DFT results

amorphous Al$_{2}$O$_{3}$/amorphous InGaZnO$_{4}$ heterostructure, O atom (bonded to 3 Al at 1.78 to 1.82 Å; 2.9 Å from the defect's centre; 1.5 Å into the amorphous Al2O3 from the interface) at an O vacancy with added N (charge 0; spin moment 1 μB; 0.6 Å into the amorphous InGaZnO4 from the interface) in a stack / HSE06 (remark: one small model of the interface) / ground-state intrinsic atomic orbital (IAO) charge on the oxygen atom -0.91 e
amorphous HfO$_{2}$/amorphous Al$_{2}$O$_{3}$ heterostructure, O atom (bonded to 2 Hf at 2.01 to 2.12 Å and 1 Al at 2.04 Å; 2.3 Å from the defect's centre; 1.0 Å into the amorphous HfO2 from the interface) at an O vacancy (charge 0; 1.0 Å into the amorphous Al2O3 from the interface) in a stack / HSE06 (remark: one small model of the interface) / ground-state intrinsic atomic orbital (IAO) charge on the oxygen atom -0.81 e
HfO2/SiO2 on Si(001), O atom (bonded to 1 Si at 1.71 Å and 3 Hf at 2.27 to 2.33 Å; 2.0 Å into the amorphous HfO2 from the SiO2/HfO2 interface nearest the channel's upper face) in a stack / HSE06 (remark: one small model of the interface) / ground-state intrinsic atomic orbital (IAO) charge on the oxygen atom -0.85 e
atomistic model 2 of a layer of SiO$_{2}$ on top of Si$_{3}$N$_{4}$, O atom (bonded to 2 Si at 1.67 to 1.68 Å with an angle of 114°; 2.5 Å from the defect's centre; 2.0 Å into the amorphous Si3N4 from the interface) at a Si dangling bond (backed by three N) (charge -1; 2.5 Å into the amorphous Si3N4 from the interface) in a stack / HSE06 (remark: one small model of the interface) / ground-state intrinsic atomic orbital (IAO) charge on the oxygen atom -0.91 e